{"compound": "SrZn4Ge3 (strontium zinc germanide)", "space_group": "P4/mmm", "system": "neutral native Zn interstitial (Zn_i), 32-atom supercell, elemental reference states", "method": "DFT-PBEsol", "energy of formation [eV]": 1.16}